compound & symmetry & system & functional & position of the strongest Raman peak between 700 and 1400 cm⁻¹ [cm⁻¹] & scattering efficiency S of the strongest band at Raman shifts from 700 to 1400 cm⁻¹ [10⁻⁹ per cm and steradian] & total Raman efficiency S$_{tot}$ in the 700–1400 cm⁻¹ window without LO lines [10⁻⁹ per cm and steradian] & fraction of the full spectrum's integrated Raman intensity due to the strongest line from 700 to 1400 cm⁻¹ [%] & highest Γ-point phonon frequency without LO–TO splitting [cm⁻¹] \\
\hline
monoclinic Bi(PO$_{3}$F)(IO$_{3}$) & P2$_{1}$/c, No. 14 & window: 700 1400 & r²SCAN+rVV10 & 774 & 397.9 & 582.2 & 12 & 1184 \\